Computed values

Zr₂TiNbO in P4/mmm / r²SCAN / DOS(EF) 0.75 per eV per atom